Computed values

the first transition state in the aqueous oxidation of the Si-As bond of SiF3-AsH2 (a cluster model of arsenic-doped silicon) by peracetic acid, 3 further explicit waters, etchant at 1 mol/L, multistep oxidation; at this point: Si-O forms and H transfer
functional: ωB97M-V/SMD//B3LYP-D4
Si-As Wiberg bond order (bond to the leaving group): 0.96
intrinsic atomic orbital charge on the central Si: 1.70 e
intrinsic atomic orbital charge on the leaving As: -0.07 e
Si-O Wiberg bond order (forming bond): 0.29